Computed values

[PBEsol] TiAl3 (space group Pmmm) (remark: doubtful): mean Fermi velocity = 3.811 10⁵ m/s